First-principles data

We ran MS2 on strontium nitride chloride (Sr2NCl) (P6_3/mmc) and found that its computed direct gap Eg,dir is 2.228 eV. When Sc2SiGeO7 (Cm) (-2.25% biaxial strain in the (001) plane) is calculated with PBEsol, the computed direct gap Eg,dir is 4.766 eV. We ran LDA on arsenic selenide (As2Se3) (C2/m) (ε_[100] = -1.5%, uniaxial) and found that its computed direct gap Eg,dir is 0.543 eV. Measurements on unstrained As2Se3 (phase not stated) find a smallest direct gap of 2.2 eV (single crystal, optical absorption and photoconduction). We ran HSE06 on Y3Ag4InTe8 (C2/m) and found that its computed direct gap Eg,dir is 0.410 eV.